First-principles data

Ga2 S1 Te4 in C2/m, No. 12 | DFT (LDA) (remark: doubtful: the cell and its end members may not have kept one structure) | energy of mixing from Ga2Te5 and Ga2S5 in the C2/m structure: 99.30 meV/atom